thermal ALD of Pt on Pt(111) with a Pt(CH3)2(cod) pulse, an O2 pulse and a final NH3 pulse per cycle, doses: 10 Pa for 2 s then 100 Pa for 10 s then 100 Pa for 10 s, with 5 s purges, cod: 1,5-cyclooctadiene by a mean-field microkinetic model on rev-vdW-DF2 (worse than guessing on published processes) (remark: this model missed its lab check; the precursor already loosens a ligand as it lands; the model has no sink for the precursor's carbon, so any that stays limits growth; self-limited growth) => net Pt loading per cycle at T = 300 °C 2.4 atoms/nm², net Pt loading per cycle at T = 400 °C 2.4 atoms/nm²